Crystal & System & Functional & Remark & Adsorption energy (negative if bound) [eV] \\
\hline
H2O2 adsorbed on fluorinated monoclinic HfO2(-111), with 18.3 F per nm² & coverage 0.76 per nm², intact & RPBE-D3//r2SCAN+rVV10 & not checked against measurements; the surface is metastable, as it has a lower form; a bond of the surface opens & -0.59 \\
HCOOH/Ru(0001) with 1.9 EtCp nm⁻² preadsorbed & lateral cell area: 1.59 nm² & r2SCAN+rVV10//rev-vdW-DF2 & the same calculation in rev-vdW-DF2 missed its lab check on clean surfaces & -0.92 \\
MeOH adsorbed on hydroxylated anatase TiO2(001), with 4.7 terminal OH per nm² & intact molecule, surface coverage 0.78 nm^-2 & RPA+rSE@PBEsol//r2SCAN+rVV10 & not checked against measurements; the real surface's reconstruction is left out & -0.85 \\
SiMeCl3 adsorbed on bare C54-TiSi2(001) & intact molecule, surface coverage 0.64 nm^-2 & optB88-vdW & not checked against measurements; the thin slab distorts; the surface is metastable, as it has a lower form; at best metastable, as a reacted form is lower in r2SCAN+rVV10 & -0.87 \\